bare (0001) face of ruthenium, reaction MoCl5 → MoCl4* + Cl* at a full inhibitor layer of acetylacetone (enol) (bound by Hacac → C5H7O2* + ½ H2; 2.5 per nm²), less one molecule per cell,, 1.57 nm² cell by r2SCAN+rVV10 => Bader partial charge on the reacting Ru atom in the transition-state structure -0.04 e, Bader partial charge on the reacting Mo atom in the transition-state structure 1.33 e, Bader partial charge on the reacting Cl atom in the transition-state structure -0.54 e